r²SCAN+rVV10 and r²SCAN run on tetragonal Ba2Ca2P2O in I4/mmm, #139 finished: ⟨ħω_LO⟩ = 36 meV
DFT-r2SCAN run on monoclinic Mg3MoN4 in C2/m, #12 finished: ⟨ħω_LO⟩ = 81 meV